Task: estimate the BLYP result for rhodium replacing silicon (RhSi) in hexagonal Fe<sub>5</sub>Si<sub>3</sub> [P6<sub>3</sub>/mcm, hexagonal] (16.7% Rh doping).
Answer: density of states within about 0.4 eV of the Fermi level 0.886 states/eV per atom, spin polarisation near the Fermi level -37.27 %, net spin moment of the cell 19.59 μB and largest spin moment on one atom 2.584 μB

Q: What does PBEsol give for a neutral Si vacancy (site 6 of 8) in PbSi2 [P3m1] (36-atom cell)?
A: The density of states within about 0.4 eV of the Fermi level is 0.250 states/eV per atom.

Task: estimate the r2SCAN result for tetragonal spinel ZnV<sub>2</sub>O<sub>4</sub> (remark: not the ground state; doubtful: the cell's symmetry or starting geometry may have kept it from a lower structure).
Answer: density of states within about 0.4 eV of the Fermi level 0.510 states/eV per atom

Task: estimate the r2SCAN result for neutral antisite nitrogen on the carbon sublattice (NC) (site 1 of 2) in trigonal Nb<sub>3</sub>AlC<sub>2</sub>N<sub>2</sub> [P3m1, trigonal] (32 atoms/cell).
Answer: density of states within about 0.4 eV of the Fermi level 0.394 states/eV per atom

Q: What does PBEsol give for sulfur replacing tellurium (STe) (site 1 of 2) in rhombohedral Sc<sub>8</sub>Bi<sub>3</sub>AsTe<sub>4</sub> [R-3m, rhombohedral] (sublattice concentration 1/8)?
A: The density of states within about 0.4 eV of the Fermi level is 0.517 states/eV per atom.

Task: estimate the r2SCAN+rVV10 result for Ta substituting for Hf in Hf2NbC3 [P-3m1] (1 in 8).
Answer: density of states within about 0.4 eV of the Fermi level 0.236 states/eV per atom

Task: estimate the r2SCAN+rVV10 result for trigonal HfNbTe<sub>4</sub> [P-3m1, trigonal].
Answer: density of states within about 0.4 eV of the Fermi level 0.436 states/eV per atom

Q: What does r2SCAN+D3(BJ) give for monoclinic HfTaS2Se2 [P2/m]?
A: The density of states within about 0.4 eV of the Fermi level is 0.361 states/eV per atom.

Q: What does HSE06 give for a neutral vacancy on the zirconium sublattice (VZr) in hexagonal Zr<sub>2</sub>Cr<sub>3</sub>Si [P6<sub>3</sub>/mmc, hexagonal] (36 atoms/cell)?
A: The density of states within about 0.4 eV of the Fermi level is 0.615 states/eV per atom.

Q: What does r2SCAN give for aluminum replacing nickel (AlNi) in tetragonal NiCo<sub>2</sub>O<sub>4</sub> [I4<sub>1</sub>/amd, tetragonal] (sublattice concentration 1/4) (remark: doubtful: the run may have ended in a false, metastable or unconverged electronic or spin state)?
A: The density of states within about 0.4 eV of the Fermi level is 0.463 states/eV per atom, the spin polarisation near the Fermi level is -18.06 %, the net spin moment of the cell is 20.48 μB and the largest spin moment on one atom is 2.897 μB.

Q: What does LDA give for titanium replacing copper (TiCu) in C16 Al<sub>2</sub>Cu (25% Ti doping)?
A: The density of states within about 0.4 eV of the Fermi level is 0.435 states/eV per atom.

Q: What does PBEsol give for neutral antisite calcium on the gold sublattice (CaAu) in tetragonal CaMg<sub>2</sub>Au<sub>2</sub> [P4/mmm, tetragonal] (30 atoms/cell)?
A: The density of states within about 0.4 eV of the Fermi level is 0.492 states/eV per atom.

Task: estimate the WC result for a neutral vacancy on the palladium sublattice (VPd) in tetragonal Fe<sub>4</sub>Pt<sub>3</sub>Pd [P4/mmm, tetragonal] (32 atoms/cell).
Answer: density of states within about 0.4 eV of the Fermi level 0.768 states/eV per atom, spin polarisation near the Fermi level -48.22 %, net spin moment of the cell 52.74 μB and largest spin moment on one atom 2.942 μB

Q: What does r2SCAN give for bismuth replacing niobium (BiNb) in cubic Li<sub>3</sub>LaNb<sub>4</sub>O<sub>12</sub> [Im-3, cubic] (sublattice concentration 1/8)?
A: The density of states within about 0.4 eV of the Fermi level is 0.112 states/eV per atom.

Q: What does PBEsol give for Mg6CoSn2 [P-62m]?
A: The density of states within about 0.4 eV of the Fermi level is 0.499 states/eV per atom.

Q: What does LDA give for neutral antisite copper on the indium sublattice (CuIn) in trigonal CaCuIn [P31m, trigonal] (27 atoms/cell)?
A: The density of states within about 0.4 eV of the Fermi level is 0.558 states/eV per atom.

Task: estimate the r2SCAN result for Mn substituting for Ru in Ta2CrRu [Fm-3m] (1 in 8).
Answer: density of states within about 0.4 eV of the Fermi level 0.370 states/eV per atom

Task: estimate the WC result for monoclinic Ti<sub>2</sub>BiSb [P2<sub>1</sub>, monoclinic].
Answer: density of states within about 0.4 eV of the Fermi level 0.693 states/eV per atom

Task: estimate the r2SCAN result for monoclinic Pt<sub>2</sub>Cu<sub>3</sub>Al<sub>4</sub> [P2/m, monoclinic].
Answer: density of states within about 0.4 eV of the Fermi level 0.325 states/eV per atom

Task: estimate the optB88-vdW result for trigonal Y<sub>2</sub>Cu<sub>6</sub>Al [P-3m1, trigonal].
Answer: density of states within about 0.4 eV of the Fermi level 0.502 states/eV per atom

Task: estimate the r2SCAN result for tetragonal Y<sub>3</sub>ZrRh<sub>4</sub> [P4/mmm, tetragonal].
Answer: density of states within about 0.4 eV of the Fermi level 0.551 states/eV per atom

Task: estimate the SCAN+rVV10 result for ruthenium replacing tungsten (RuW) in tetragonal WGe<sub>2</sub> [I4/mmm, tetragonal] (sublattice concentration 1/9).
Answer: density of states within about 0.4 eV of the Fermi level 0.272 states/eV per atom

Task: estimate the LDA result for palladium replacing yttrium (PdY) (8-fold site) in hexagonal Y<sub>5</sub>Si<sub>3</sub> [P6<sub>3</sub>/mcm, hexagonal] (5% Pd doping).
Answer: density of states within about 0.4 eV of the Fermi level 0.680 states/eV per atom

Q: What does SOGGA give for AlB2-type ZrB<sub>2</sub>?
A: The density of states within about 0.4 eV of the Fermi level is 0.093 states/eV per atom.